DFT results

| Formula | System | Method | Remark | Computed change in the band gap on doping (between the host-like band edges) [eV] |
|---|---|---|---|---|
| C-substituted AlAs (F-43m, Al-site dopant fraction 6.25%, dopant concentration 1.4×10²¹ cm⁻³) | neutral dopants on a regular lattice, r2SCAN cell of the dopant-free crystal, SOC off | LAK on r2SCAN geometries | not checked against measurements | -0.085 |
| 4H-SiC (space group P6₃mc) with 1.56% of the Si atoms replaced by O (7.6×10²⁰ cm⁻³) | supercell with periodic neutral dopants, hexagonal site, 4 nearest-neighbour C, lattice vectors of the undoped host (r2SCAN), site symmetry m, scalar-relativistic (no SOC) | DFT (r2SCAN) | not checked against measurements; another form is close in energy, and other methods may prefer it; other states lie between the host-like edges | 0.002 |
| 2H-MoTe2 (space group P63/mmc) with I replacing 1% of the Te atoms (2.6×10²⁰ cm⁻³) | neutral dopants periodically arranged in the layered bulk, cell fixed to the undoped r2SCAN+rVV10 one, spin-orbit interaction omitted | LAK on r2SCAN+rVV10 geometries | the same calculation in HSE06 missed its lab check | -0.014 |
| hexagonal GaN (P63mc) with Y substituting for 6.25% of the Ga atoms (2.7×10²¹ cm⁻³) | neutral dopants on a regular lattice, r2SCAN cell of the dopant-free crystal, SOC off | LAK on r2SCAN geometries | the same calculation in HSE06 missed its lab check | 0.150 |